Simulation summary

[r2SCAN] V2RuN (space group No. 194): Ru NQCC (absolute value) = 55.5 MHz, highest zero-field quadrupole resonance frequency of the Ru nuclei = 16.7 MHz, principal component of the electric field gradient at the nitrogen site = 0.09 ×10²¹ V/m², electric field gradient asymmetry η at the nitrogen nucleus = 0.00, N NQCC (absolute value) = 0.047 MHz, highest zero-field quadrupole resonance frequency of the N nuclei = 0.035 MHz
[r2SCAN] Ti3Zn7 (space group No. 12): volume dependence of the magnetic moment, ∂ln m/∂ln V = 7.91, bulk modulus B = 108 GPa
[r2SCAN] DyCr2Si2 (space group I4/mmm): principal component of the electric field gradient at the chromium site = 2.06 ×10²¹ V/m², electric field gradient asymmetry η at the chromium nucleus = 0.00, Cr NQCC (absolute value) = 7.47 MHz, highest zero-field quadrupole resonance frequency of the Cr nuclei = 3.73 MHz, principal component of the electric field gradient at the silicon site = 1.86 ×10²¹ V/m², electric field gradient asymmetry η at the silicon nucleus = 0.00
[r2SCAN] gamma-magnesium orthogermanate: ⟨V_Bader⟩(Mg) = 4.4 Å3, ⟨V_Bader⟩(Ge) = 7.7 Å3, ⟨V_Bader⟩(O) = 13.4 Å3
[r2SCAN] CaLaIr4Ga4 (space group No. 123): reflectivity (450 nm) = 48 %, reflectivity (550 nm) = 48 %, reflectivity (633 nm) = 51 %, reflectivity (650 nm) = 52 %
[r2SCAN] Sr2Sn3O8 (space group No. 12), 119Sn Mössbauer resonance: mean isomer shift δ with respect to CaSnO3 or SnO2 = 0.23 mm/s
[r2SCAN] Cs3Sb2I9 (space group P63/mmc): r2SCAN band gap without spin-orbit coupling = 1.79 eV [measured: Cs3Sb2I9 (layered perovskite, P-3m1): band gap = 2.05 eV]
[r2SCAN] Hf2Al (space group No. 140) (remark: metallic, and in good metals electrons carry most of the heat): electronic contribution to the thermal conductivity at room temperature (Wiedemann–Franz law) = 16 W/mK, B/G ratio = 1.91, compressional wave velocity = 4.34 km s⁻¹, vt = 2.41 km s⁻¹, average sound velocity = 2.68 km s⁻¹, Debye temperature = 293 K, κL,min = 0.69 W/mK